When Ba2Al4AsP3 (space group P21) (-0.5% uniaxial strain along [100]) is calculated with DFT-HSE06 (remark: doubtful: it includes the strain energy of another functional's geometry), the energy relative to the unstrained cell is -0.253 meV/atom.
When Ga3AlAs4 (space group Pm) (+2% biaxial strain in the (001) plane, other dimensions held) is calculated with GFN1-xTB (tight binding), the energy relative to the unstrained cell is 7.322 meV/atom and the mean in-plane stress, positive in tension is 2.413 GPa.
We ran rigid-ion Morse (force field) on tetragonal germanium dioxide (-2% biaxial strain in the (001) plane) and found that its energy relative to the unstrained cell is 12.66 meV/atom and its mean in-plane stress, positive in tension is -11.19 GPa.
We ran DFT-PBE on Sr2PtO2S2 (space group Imm2) (+1% uniaxial strain along [001], other dimensions held) and found that its energy relative to the unstrained cell is 0.863 meV/atom and its uniaxial stress, positive in tension is 1.608 GPa.
When vacancy-ordered double perovskite cesium hexachloroplatinate (space group Fm-3m) (-0.5% uniaxial strain along [111]) is calculated with PET-MAD-S 1.6 (machine-learned potential), the energy relative to the unstrained cell is 0.058 meV/atom and the uniaxial stress, positive in tension is -0.108 GPa.
We ran rSCAN on wolframite-type ScNbO4 (space group P2/c) (+1% biaxial strain in the (001) plane) and found that its energy relative to the unstrained cell is 1.855 meV/atom and its mean in-plane stress, positive in tension is 2.931 GPa.
When cesium hexafluorobromate (CsBrF6) (space group R-3) (-2.25% uniaxial strain along [0001], other dimensions held) is calculated with DFT-PBEsol, the energy relative to the unstrained cell is 1.135 meV/atom and the uniaxial stress, positive in tension is -0.736 GPa.
When TiO2(B) (space group C2/m) (+1.2% uniaxial strain along [001]) is calculated with CHGNet 0.3.0 (machine-learned potential), the energy relative to the unstrained cell is 0.785 meV/atom and the uniaxial stress, positive in tension is 1.807 GPa.